First-principles data

[MACE-MPA-0 (machine-learned potential)] rutile GeO2 (P42/mnm), (110) surface, 9.4 Å film: surface energy γ = 1.01 J/m²